Simulation summary

PBEsol run on Na3Li3Sb2 (P-6m2) (remark: doubtful: the cell and its end members may not have kept one structure) finished: excess enthalpy over a mechanical mixture of P63/mmc Na3Sb and P63/mmc Li3Sb = 59.43 meV atom⁻¹